Computed values

crystal	system	method	remark	result
Si(100)-(2×1) with 0.5 ML NH2 and 0.5 ML H (one of each on every dimer, NH2 all on one side of the row)	band of the scissor of NH2 bonded to Si (2 modes per cell) at the reacting site after the step N-H* + SiMe3(NMe2) → N-SiMe3* + HNMe2, 1.2 nm² cell	r2SCAN+rVV10	the product may have lower forms	lower end of the band's harmonic frequency range 1565 cm^-1; maximum harmonic wavenumber among the band's modes 1571 cm^-1
a-SiO2 surface at a coverage of 4.1 OH/nm²	band of the antisymmetric deformation of CH3 bonded to C (mixed with the scissor of CH2 bonded to C and N; antisymmetric deformation of CH3 bonded to N; 7 modes per cell) at the reacting site before the step O-H* + O-Hf(NEtMe)3* → (O)2Hf(NEtMe)2* + HNEtMe (earlier: Hf(NEtMe)4 binds at O-H and loses NEtMe as HNEtMe), 1.5 nm² cell	r2SCAN+rVV10	such values missed their lab check in r2SCAN+rVV10; one small patch, and a learned potential made the glass	lower end of the band's harmonic frequency range 1469 cm^-1; maximum harmonic wavenumber among the band's modes 1495 cm^-1; harmonic vibrational frequency for an electric field normal to the surface 1484 cm^-1; harmonic wavenumber for an electric field parallel to the surface 1478 cm^-1